{"compound": "CdHgTe2", "space_group": "I-42d", "system": "Au substituting for Cd, 1 in 8", "method": "PBEsol", "theoretical gap between the highest occupied and lowest unoccupied levels [eV]": 0.000}
{"compound": "PdRb2F2Cl2", "space_group": "Pmm2, No. 25", "method": "DD-r2SCANH", "theoretical gap between the highest occupied and lowest unoccupied levels [eV]": 6.009}